Calculated properties

Within HSE06 + transition-state theory with r²SCAN prefactors, H interstitial in amorphous In-Ga-Zn-O (In:Ga:Zn = 3:1:1) (168-atom sample no. 8) (remark: a learned potential made the glass; the activation energy is too high, to judge by measurements) is found to have a lg(D / cm² s⁻¹) at 100 °C for q = +1 of -20.4, a lg(D / cm² s⁻¹) at 200 °C for q = +1 of -16.2, a lg(D / cm² s⁻¹) at 300 °C for q = +1 of -13.4 and a lg(D / cm² s⁻¹) at 400 °C for q = +1 of -11.5.

the gas-phase reaction Hf(tBu)(NMe2)3 → HfH(NMe2)3 + Me2C=CH2 was studied in PBE0-D3(BJ) (remark: not checked against measurements), where its ΔH‡_298K for a single step equals 138.7 kJ/mol and its entropy of activation at 298 K and 1 bar (one step) equals -5 J/(mol K).

the dissociation of an isolated GaFCl molecule into GaCl and F⁻ upon capture of a free electron was studied in r²SCAN-D4//ωB97X-D3(BJ) (remark: not checked against measurements), where its thermochemical threshold Eth(0 K) equals -0.02 eV.

Within ωB97M-V//ωB97X-D3(BJ), the gas-phase dissociation HfCp2(OMe)⁺ → HfCp2⁺ + OCH3 (remark: not checked against measurements) is found to have a D(0 K) of 4.90 eV.

the reaction H2* → 2 H* on Ir(111) precovered with 2.5 (EtCp) per nm² (1.61 nm² cell) was studied in RPBE//rev-vdW-DF2 (remark: it may split as it lands; the saddle is mainly another motion than the bond's breaking), where its transition-state energy relative to the adsorbed reactant equals 0.71 eV.

the gas-phase abstraction Nb((CH3)3CN)(N(CH3)2)3 + H → Nb((CH3)3CN)(CH3NCH2)(N(CH3)2)2 + H2 was studied in ωB97X-D3(BJ), where its entropy change of the reaction at 298 K and 1 bar equals 41.5 J/(mol K) and its reaction zero-point energy change ΔE_ZPE equals -12.0 kJ/mol.

The etch step (*O)2SiF2 + HF(g) + HF(g) → (*O)SiF3 + *OH + HF(g) (HF breaking the Si-O back bond, with a second HF as the proton's relay) on (0001) face of alpha-quartz SiO2 bearing 9.7 fluorine atoms per square nanometer (1.44 nm² cell) was studied in r²SCAN+rVV10 (remark: this method missed its lab check on barriers), where its Ea (from the adsorbed state) equals 0.87 eV, its ΔE‡ measured from the separated reactants equals 0.24 eV and its reverse activation barrier with respect to the adsorbed final state equals 0.71 eV.

Within r²SCAN+rVV10, a slab model of the tetragonal HfO2 (110) surface (P42/nmc, free-standing, 2 cation layers) (indexed on a 3.6 × 3.6 × 5.2 Å cell, with 2 H2O taken up on each face per 26 Å² cell) (remark: not checked against measurements; sensitive to the arrangement of H; the k-mesh can miss a band edge) is found to have an EA (bulk band edge, mean of both faces) of 0.62 eV.